Crystal  Space group  Functional  Bulk modulus [GPa]
trigonal CrNiSb2  P-3m1, trigonal  DFT-r2SCAN  90